| Crystal | Symmetry | Theory | Remark | Result |
|---|---|---|---|---|
| Nb2Co2GaBi | I-42d | HSE06 | - | theoretical band gap 1.31 eV |
| ScTi4Zn5 | P4/mmm | r²SCAN | With all its spins parallel, the crystal lies 16 meV per spin above this order in r2SCAN, which is far less than in the model. So its spins don't follow the model, and none of these values can be relied on | Curie Weiss temperature -64 K |
| CeNiBr6 | P-31m | HSE06 | - | theoretical least direct gap 2.31 eV |
| Ba2RhHfO6 | Fm-3m | r²SCAN | - | interband ε2 (3 eV) 0.92; interband ε2 (5 eV) 5.5 |
| tetragonal Ru2Si3 | - | r²SCAN | - | mean Bader charge (Ru) -0.99 e; mean Bader charge (Si) 0.66 e |
| NaNiCo2F8 | Cmmm | r²SCAN+U | - | mean Bader charge (Na) 0.90 e; mean Bader charge (Ni) 1.53 e; mean Bader charge (Co) 1.80 e; mean Bader charge (F) -0.75 e |
| Sr2PdSb3 | Pmm2 | r²SCAN+rVV10 | - | absorption of a small sphere in water (400 to 700 nm) 14 μm²/μm³; absorption of a small sphere in water (700 to 1350 nm) 8.4 μm²/μm³ |
| Tl2PaTaO6 | Fm-3m | r²SCAN | - | energy above hull 29 meV/atom; cohesive energy 6.24 eV/atom; density 10.21 g/cm³; formation energy with spin-orbit coupling -2.658 eV/atom |
| MnS6Br2 | C2/m | r²SCAN+rVV10 | - | electron mass (along b) 0.52 m_e; electron mass (at 5° from [10−1]) 0.60 m_e; electron mass (at 29° from the normal to the ab plane) 7.9 m_e |
| SrCu3S3 | P6_3/m | r²SCAN | - | shear modulus 11.6 GPa; Young's modulus 32.1 GPa; Poisson ratio 0.38; density 4.21 g/cm³; hydrostatic bulk modulus 37.0 GPa; universal anisotropy index 12 |
| Ti2IrAu2 | Cmmm | r²SCAN | - | resistivity times mean free path along worst axis 24.3 ×10⁻¹⁶ Ω m² |
| Yb2AlSi2 | P4/mbm | r²SCAN | - | mean Bader basin volume (Yb) 16.1 Å³; mean Bader basin volume (Al) 16.6 Å³; mean Bader basin volume (Si) 25.4 Å³ |